Simulation summary

With DFT (r2SCAN), we obtain for cubic Sc$_2$CaO$_4$ [#227] a ρ of 3.46 g/cm^3, a signed distance to the hull of all other phases (positive above) of 25 meV atom⁻¹ and an E$_{coh}$ per atom of 6.74 eV/atom. When Sc2CaO4 (Pnma) is measured, the density is 3.89 g/cm³.
Calculations on trigonal BiIn$_5$Pt$_3$ [#156] with r2SCAN+rVV10 yield a net magnetization of 0.0 Bohr magnetons per atom.
Calculations on trigonal CdBiAsBr$_2$ [#156] with r2SCAN+D4, averaged at 300 K yield a mean hole effective mass m$_h$* of 0.72 m_0.
Calculations on tetragonal HfLi$_2$F$_6$ [#136] (temperature: 300) with Boltzmann equation in PET-MAD, on a structure that the potential relaxed and DFT didn't yield an average lattice thermal conductivity at 300 K from the Boltzmann transport equation with a machine-learned potential of 1.96 W/(m·K), a maximum directional lattice thermal conductivity κ$_{lat}$ at T = 300 K (BTE with MLIP force constants) of 2.17 W/(m·K), a κ$_L$ along the lowest-κ direction at 300 K (MLIP, BTE) of 1.54 W/(m·K), a κ$_L$,max/κ$_L$,min at 300 K (MLIP, BTE) of 1.41, a MLIP-BTE average κ$_{lat}$ at 300 K with no isotope scattering of 1.96 W/(m·K) and an average fractional linewidth Γ/ω at T = 300 K from the phonon BTE with an ML potential of 7.9 %.
Calculations on rhombohedral KGe$_2$SbTe$_4$ [#166] with r2SCAN+rVV10 yield an ε$_s$ of 182.
Calculations on orthorhombic BiTeCl [#62] with r2SCAN+rVV10 yield a volume per atom of 30 Å^3/atom.
Calculations on hexagonal CdBa$_2$Cl$_6$ [#189] with r2SCAN+rVV10 (remark: without LO-TO splitting) yield a highest Γ-point phonon frequency of 261 1/cm.
Calculations on rhombohedral Y$_2$PCl$_2$ [#166] with r2SCAN+rVV10 yield a ρ of 3.77 g/cm^3, a signed distance to the hull of all other phases (positive above) of -57 meV atom⁻¹, an E$_{coh}$ per atom of 5.27 eV/atom and a total density of states (TDOS) at E$_F$ of 0.24 per eV per atom.
With the learned potential PET-MAD, at its own relaxed structure and not DFT's, we obtain for trigonal Na$_2$I [#164] a MLIP-relaxed volume of 39.09 Å^3/atom, a MLFF-predicted E$_{form}$ after MLFF relaxation of -0.833 eV/atom and a MLIP energy above competing phases (MLIP-relaxed structures) of 160 meV atom⁻¹.
With DFT (r2SCAN), we obtain for orthorhombic Ga$_3$PTe$_3$ [#20] a net magnetization of 0.0 Bohr magnetons per atom.
With DFT (r2SCAN), we obtain for cubic Au$_2$Se [#224] an ε$_s$ of 7.
With DFT (r2SCAN), we obtain for triclinic Y$_2$SiO$_7$C [#2] an ε$_s$ of 11.